{"compound": "monoclinic MgCd₂ZnO₄", "space_group": "C2/m, no. 12", "system": "(010) surface plane, 4.7 Å film", "method": "HISS", "ionisation energy [eV]": 5.35}
{"compound": "CaBi₂F₈", "system": "film with its surfaces parallel to the (100) planes, about 8 Å thick (on the ordered crystal's own axes)", "method": "BEEF-vdW", "ionisation energy [eV]": 8.55}
{"compound": "tetragonal MgCd₂Hg₂S₅", "space_group": "I4̄m2, no. 119", "system": "(100) surface plane, 8.3 Å film", "method": "DFT (LDA)", "ionisation energy [eV]": 5.89}
{"compound": "rhombohedral ZrHgS₂", "space_group": "R3̄m, no. 166", "system": "(112̄0) surface plane, 7.2 Å film", "method": "DFT-HSE06", "ionisation energy [eV]": 5.49}
{"compound": "RhPoBr", "system": "neutral missing Rh atom (VRh) in a sheet, 36-atom cell", "method": "DFT-PBEsol", "ionisation energy [eV]": 4.91}
{"compound": "rhombohedral MgPb₄S₂Se₃", "space_group": "R3m, no. 160", "system": "(112̄0) surface plane, 6.2 Å film", "method": "DFT-PBEsol", "remark": "doubtful: the cells may differ in a second way, such as a distortion that only some of them made, so their differences needn't come from the stated change", "ionisation energy [eV]": 4.57}
{"compound": "monoclinic PbGeI₄", "space_group": "C2/m, no. 12", "system": "nanosheet, 1 layer", "method": "r2SCAN+rVV10", "ionisation energy [eV]": 6.33}
{"compound": "RbIF", "system": "film with its surfaces parallel to the (101) planes, about 8 Å thick (on the ordered crystal's own axes), with Cs for the outermost Rb", "method": "DFT-PBEsol", "ionisation energy [eV]": 4.00}
{"compound": "monoclinic K₂CaSn₂S₄", "space_group": "C2/m, no. 12", "system": "(010) surface plane, 8.1 Å film", "method": "DFT-HSE06", "ionisation energy [eV]": 4.84}
{"compound": "orthorhombic Cs₂Te₃", "space_group": "Cmc2₁, no. 36", "system": "(110) surface plane, 6.9 Å film", "method": "DFT-PBEsol", "ionisation energy [eV]": 4.09}
{"compound": "trigonal BaSrZn₂Sn₂", "space_group": "P3̄m1, no. 164", "system": "(112̄0) surface plane, 4.6 Å film", "method": "optPBE-vdW", "ionisation energy [eV]": 3.34}
{"compound": "rhombohedral Ag₂TeCl₆", "space_group": "R3̄, no. 148", "system": "nanosheet, 2 layers", "method": "PBEsol+D3(BJ)", "ionisation energy [eV]": 6.74}
{"compound": "monoclinic AuAlS₂", "space_group": "C2/c, no. 15", "system": "(001) surface plane, 8.8 Å film", "method": "rev-vdW-DF2", "ionisation energy [eV]": 5.97}
{"compound": "HfZrTi₂Se₈", "system": "nanosheet", "method": "HSE12", "ionisation energy [eV]": 5.97}
{"compound": "monoclinic LaTeO₄F", "space_group": "C2/m, no. 12", "system": "(010) surface plane, 7.6 Å film", "method": "SG4", "ionisation energy [eV]": 7.17}
{"compound": "Cs₂KI₃", "system": "film with its surfaces parallel to the (112̄0) planes, about 10 Å thick ({110} on the underlying cubic axes), with Rb for the outermost Cs", "method": "HSEsol", "ionisation energy [eV]": 6.01}
{"compound": "RbMgSb", "space_group": "P4/nmm", "system": "(100) surface, 21.8 Å film", "method": "r2SCAN+D3(BJ)", "ionisation energy [eV]": 3.55}
{"compound": "monoclinic Ca₂AlTaO₆", "space_group": "P2₁/c, no. 14", "system": "(010) surface plane, 8.1 Å film", "method": "rev-vdW-DF2", "ionisation energy [eV]": 6.12}
{"compound": "tetragonal CdHgTe₂", "space_group": "I4̄2d, no. 122", "system": "(110) surface plane, 13.8 Å film", "method": "DFT-r2SCAN", "ionisation energy [eV]": 5.28}
{"compound": "HfWO4", "space_group": "I41md", "system": "(110) surface, 7.2 Å film", "method": "DFT-PBEsol", "ionisation energy [eV]": 4.26}
{"compound": "orthorhombic Al₅P₂Sb₃", "space_group": "Imm2, no. 44", "system": "(100) surface plane, 8.3 Å film", "method": "sX-LDA", "ionisation energy [eV]": 5.64}
{"compound": "orthorhombic Zn₂TaN₃", "space_group": "Cmc2₁, no. 36", "system": "(100) surface plane, 4.9 Å film", "method": "HISS", "ionisation energy [eV]": 6.39}
{"compound": "Ga2SiSe", "space_group": "I-42d", "system": "(110) surface, 10.0 Å film", "method": "DFT-PBEsol", "ionisation energy [eV]": 4.98}
{"compound": "trigonal PbSn₂S₃", "space_group": "P3̄m1, no. 164", "system": "(112̄0) surface plane, 4.1 Å film", "method": "sX-LDA", "ionisation energy [eV]": 5.17}